Q: What does HSE06 on r2SCAN+rVV10 geometries give for O in place of N at the 180° domain wall on (10-10) in wurtzite GaN (the zigzag inversion boundary IDB*, charge +1, one defect per 99 Å² of wall, wall moving held flat) (remark: not checked against measurements; the path didn't fully converge; uncorrected for its images' field, which can attract the wall)?
A: The migration barrier for the domain-wall step through the defect, easier direction is 3.127 eV, the energy barrier for the domain wall to step through the defect in the harder direction is 3.408 eV, the overall activation energy for the domain wall to cross the defect, easier direction is 3.628 eV and the overall migration barrier of the domain wall past the defect in the harder direction is 3.636 eV.

Task: estimate the r2SCAN+rVV10 result for strontium-doped ZrO2, antipolar orthorhombic phase (Pbca), 3.12% of cation sites doped, 1.56% of oxygen sites vacant as compensation (in-plane lattice fixed to the polar phase's (001) plane at +1% biaxial strain, most stable orientation of this phase, one Zr31SrO63 special quasirandom structure).
Answer: effective coordination of Sr atoms 6.3, mean interatomic distance from Sr to its bonded neighbors 2.463 angstrom, effective coordination of Zr atoms 6.7, mean interatomic distance from Zr to its bonded neighbors 2.150 angstrom, effective coordination of O atoms 3.4 and mean interatomic distance from O to its bonded neighbors 2.149 angstrom